crystal & symmetry & system & theory & calculated electronic band gap [eV] \\
\hline
AlBiO$_3$ & #12 & -1% isotropic strain within the (001) plane & DD-r2SCANH & 4.41 \\